Simulation summary

At the r²SCAN with HSE06 band edges level, a Ti substitutional on C (TiC) in 3C-SiC (space group F-43m) (under the most favourable growth conditions for the dopant, Δμ_Ti = -1.56 eV and Δμ_C = -0.54 eV relative to the elemental phases) (remark: a lower state may be missing; not checked against measurements) shows a formation energy with Fermi level at valence band top (charge +1) of 6.42 eV and a formation energy with Fermi level at valence band top (charge 0) of 8.48 eV.